First-principles data

According to optB88-vdW, a neutral Va_C center (site 3 of 3) in Ta3Ti2C5 [C2/m] (pure-element reservoirs, 30-atom supercell) (remark: doubtful: it includes the strain energy of another functional's geometry) has a defect formation enthalpy ΔHf of 1.0 eV.
At the DFT-PBEsol level, Cu2InAlO4 [P-3m1] shows an average electron effective mass of 0.53 mₑ.
At the DFT-r2SCAN level, the (101) surface plane of tetrataenite (NiFe) (12.3-Å-thick slab) shows a near-Fermi-level density of states (DOS, window half-width ≈ 0.2 eV) of 0.721 states/eV per atom, a spin polarisation in the vicinity of the Fermi level of -59.63 % and a largest atomic spin magnetic moment of 3.120 Bohr magnetons.
At the PBE+D3(BJ) level, a nanosheet of MnBi2Te4 [R-3m] (2 monolayers) shows an E_vac − E_VBM of 4.6 eV.
According to DFT-PBEsol, an In_Si center (next to 1 Ge, 4 Si and 5 W) in W3GeSi5 [Fmm2] (6.67% In-doped) (remark: doubtful) has a near-Fermi-level density of states (DOS, window half-width ≈ 0.4 eV) of 0.189 states/eV per atom.
According to DFT-PBEsol, ilmenite potassium metaantimonate has a calculated energy band gap of 2.6 eV.
At the DFT-PBE level, Zr2CSe(11-20) [R-3m] (5.2-Å-thick slab) (remark: doubtful: it includes the strain energy of another functional's geometry) shows a surface energy σ of 1.8 J m⁻².
According to DFT-r2SCAN, CoNiSi2(010) [Pmc21] (17.2-Å-thick slab) has a surface energy σ of 3.3 J m⁻².
According to r2SCAN+SOC, WMoGe2Si2(010) [Amm2] (4.6-Å-thick slab) has a calculated energy band gap of 0.0 eV.
According to DFT-PBEsol, TaTiRu2(110) [P4/mmm] (8.7-Å-thick slab) has a work function φ of 4.7 eV.
According to rev-vdW-DF2, a neutral Va_Pt center in PtPdSe2S2 [P21] (24-atom supercell) has an average displacement of first-nearest-neighbor atoms away from the defect site of 0.063 angstrom and a largest host-atom relaxation distance of 0.254 angstrom.
According to revPBE, MoRu(11-20) [P-6m2] (4.1-Å-thick slab) (remark: doubtful: it includes the strain energy of another functional's geometry) has a surface energy σ of 2.5 J m⁻².
At the PBE+D3(BJ) level, an O_Cl center in ZrPCl [P3m1] (biaxial ε∥ = +2.4% on (0001), doping level 1/9) shows a substitution energy E_sub of -0.2 eV.
At the DFT-PBE level, a (001) surface slab of Pt2Ni3Cu (~12 Å thick ({101} of the parent tetragonal lattice), outermost Ni replaced by Co) shows a total magnetic moment per atom of 0.6 μB per atom.
According to DFT-PBE, the (11-20) surface of Hg3Zn2Se2Te3 [R3m] (8.9 Å film) has an average distance from each atom to its closest neighbor of 2.618 angstrom, a separation of the film's two opposite outermost atomic planes of 7.665 angstrom and a shortest interatomic distance d_min of 2.419 angstrom.
According to DFT-PBE, Ba2ZnSb2 [Ibam] has a formation energy per atom of -0.9 eV per atom.